Fe8Co3Pt (I4/mmm), (102) surface; DFT (r2SCAN); specific surface energy: 2.76 J/m²